First-principles data

According to r2SCAN ΔSCF, a carbon dopant on an oxygen site complexed with a molybdenum dopant on an indium site in cubic indium(III) oxide (charge +3, on the In site with 6 O at 2.18 Å, atom: Mo with 1 C at 1.82 Å and 5 O at 2.02 to 2.13 Å, part of the defect) (remark: such values missed their lab check, which had only other elements; less sure, as charge may have moved towards the hole) has a Mo 3d binding energy minus that of molybdenum substituting for indium in charge state +3 of -2.31 eV and a final-state contribution to the Mo 3d core-level shift relative to Mo on the In site in charge state +3 of 0.01 eV.
At the r2SCAN ΔSCF on HSE06+D3(BJ) geometries level, a Mo atom (bonded to 5 S at 2.36 to 2.39 Å; 2.4 Å from the defect's centre; 3.0 Å into the monolayer MoS2 from the other interface) at an S vacancy (charge 0; 1.5 Å into the monolayer MoS2 from the interface) in a stack of a-HfO$_{2}$/ML-MoS$_{2}$ (remark: atoms' shifts narrowly missed their lab check; one small model of the interface) shows a Mo 3d core-level shift (CLS) referenced to the same atom in the defect-free cell of -0.15 eV.
According to r2SCAN ΔSCF, a Mo atom (bonded to 1 O at 2.03 Å, 8 Mo at 2.51 to 3.23 Å and 1 Y at 3.56 Å; bonded to the added Y; in the electrode's outer plane) at Y on Hf's site (3.0 Å into the monoclinic HfO2(010) from the electrode's outer plane) in a stack of Mo(110)/m-HfO$_{2}$(010)/Mo(110) stack with 5.6 extra O atoms per nm² (remark: atoms' shifts narrowly missed their lab check; one small model of the interface; atoms move off their sites) has a Mo 3d core-level shift (CLS) referenced to the same atom in the defect-free cell of -0.13 eV.